Computed values

1. MgO in Fm-3m, Li on Mg's site next to a vacancy of O, in its lowest form at each charge: DD-r2SCAN (remark: the supercell may bias an open shell's anisotropy; not checked against measurements) biaxial strain coefficient of the defect formation energy ((001) plane, tensile positive), lowest value over all orientations, charge state 0 -26 meV/%, largest (most positive or least negative) strain derivative of the formation energy among defect orientations, (001) biaxial tension, q = 0 -7 meV/%, strain sensitivity of the defect formation energy under [110] uniaxial tensile stress, signed minimum over orientations (q = 0) -12 meV/%, dE_f/dε for uniaxial stress ∥ [110] (ε > 0 in tension, q = 0, max. over orientations) -3 meV/%
2. HfO2 in Pca21, Mg on Hf's site next to N on O's site, in its lowest form at each charge: HSE06 (remark: the supercell may bias an open shell's anisotropy; not checked against measurements) strain derivative of the defect formation energy, dE_f/dε, for biaxial tension in the (001) plane, q = +2, EF at the VBM -57 meV/%, dE_f/dε (uniaxial stress ∥ [100], tensile ε > 0, q = +2, EF = E_VBM) -16 meV/%
3. ZnGaInO4 in P2/m, monoclinic, nitrogen interstitial (N_i), ordered cation arrangement, most stable geometry at each charge q: HSE06 (remark: the supercell may bias an open shell's anisotropy; not checked against measurements) formation energy sensitivity to equibiaxial tensile strain in the (001) plane for the defect with charge 0, ∂E_form/∂ε -25 meV/%, strain derivative of the defect formation energy under uniaxial tension along [100], charge state 0 -27 meV/%
4. bixbyite In2O3, defect pair of the fluorine interstitial and fluorine substituting for oxygen (F_i–F_O), ground-state structure at each charge state q: HSE06 (remark: the supercell may bias an open shell's anisotropy; not checked against measurements) (dE_f/dε_∥)_min over orientations, (001) biaxial strain, tension positive, q = +1, EF = E_VBM -128 meV/%, max. slope of formation energy vs. (001) biaxial tensile strain across orientational variants of the defect, q = +1, EF = VBM -87 meV/%, lowest slope of formation energy vs. tensile strain among defect orientations, uniaxial stress along [110], charge +1, Fermi level at the valence band maximum -85 meV/%, max ∂E_form/∂ε for [110] uniaxial stress, tension positive, maximum taken over orientations, charge state q = +1, εF = VBM -1 meV/%
5. beta-Si3N4 in P63/m, hexagonal, defect pair of a vacancy on the nitrogen sublattice and phosphorus substituting for silicon (V_N–P_Si), ground-state structure at each charge state q: r²SCAN (remark: the supercell may bias an open shell's anisotropy; not checked against measurements) strain derivative of the defect formation energy, dE_f/dε, for biaxial tension in the (001) plane, q = -3, EF at the VBM -79 meV/%, lowest slope of formation energy vs. tensile strain among defect orientations, uniaxial stress along [100], charge -3, Fermi level at the valence band maximum -37 meV/%, max ∂E_form/∂ε for [100] uniaxial stress, tension positive, maximum taken over orientations, charge state q = -3, εF = VBM 2 meV/%
6. α-Al2O3 in R-3c, rhombohedral, zirconium substituting for aluminum (Zr_Al), ground-state structure at each charge state q: r²SCAN (remark: the supercell may bias an open shell's anisotropy; not checked against measurements) formation energy sensitivity to equibiaxial tensile strain in the (001) plane for the defect with charge 0, ∂E_form/∂ε -359 meV/%, strain sensitivity of the defect formation energy under [100] uniaxial tensile stress, signed minimum over orientations (q = 0) -135 meV/%, dE_f/dε for uniaxial stress ∥ [100] (ε > 0 in tension, q = 0, max. over orientations) -116 meV/%
7. Si2N2O in Cmc21, Fe on Si's site, in its lowest form at each charge: r²SCAN (remark: the supercell may bias an open shell's anisotropy; not checked against measurements) strain derivative of the defect formation energy, dE_f/dε, for biaxial tension in the (001) plane, q = -1, EF at the VBM -177 meV/%, dE_f/dε (uniaxial stress ∥ [100], tensile ε > 0, q = -1, EF = E_VBM) -93 meV/%
8. monoclinic ZrO2, defect pair of nitrogen substituting for oxygen and fluorine substituting for oxygen (N_O–F_O), ground-state structure at each charge state q: DD-r2SCAN (remark: the supercell may bias an open shell's anisotropy; unreliable, as a carrier is only weakly bound; not checked against measurements) strain derivative of the defect formation energy, dE_f/dε, for biaxial tension in the (001) plane, q = -1, EF at the VBM -79 meV/%, dE_f/dε (uniaxial stress ∥ [100], tensile ε > 0, q = -1, EF = E_VBM) -89 meV/%